First-principles data

compound	system	theory	remark	projectile's kinetic energy 1.2 fs into the simulation [eV]	projectile's kinetic energy 7.1 fs into the simulation [eV]	projectile's kinetic energy 13 fs into the simulation [eV]	projectile's kinetic energy 19 fs into the simulation [eV]	projectile's kinetic energy 25 fs into the simulation [eV]	projectile's kinetic energy 31.1 fs into the simulation [eV]
a-SiO2 with 2.1 OSiMe3 nm⁻² and 2.1 OH nm⁻²	one impact of a neutral 25 eV Ar atom, incidence: normal, impact parameters: 1.65 Å (H, 1.5 Å above origin) and 0.92 Å (O, 1.2 Å below origin), slab temperature: 0 K, depth origin: topmost host atom, positive downward	r²SCAN molecular dynamics	the total energy wasn't well conserved; one trajectory, not a mean; a learned potential made the glass	25.02	24.96	24.68	23.97	23.18	21.96